Calculations on a Sb atom occupying a Se lattice site (Sb_Se) in Cd5MgS5Se in P3m1 (on 1 of 4 sublattice sites) with mBJ (remark: doubtful: the moment doesn't fit the electron count, so bands are partly filled on this k-mesh) yield a net μ_spin per cell of 0.778 μ_B and a largest atomic spin magnetic moment of 0.229 μ_B.
Calculations on Re substituting for V in tetragonal zircon BiVO4 in I41/amd (1 in 6) with WC yield a net μ_spin per cell of 2 μ_B and a largest atomic spin magnetic moment of 1.135 μ_B.
With DFT-HSE06, we obtain for a Ga atom occupying a Pb lattice site (Ga_Pb) in CsAgPbF6 (cesium silver lead fluoride) in P312 (dopant: Ga, 16.7%) a net μ_spin per cell of 1 μ_B.
Calculations on a Co atom occupying a Zn lattice site (Co_Zn) in wurtzite-derived zinc silicon nitride (on 1 of 8 sublattice sites) with DFT-PBEsol yield a net μ_spin per cell of 3 μ_B and a largest atomic spin magnetic moment of 2.262 μ_B.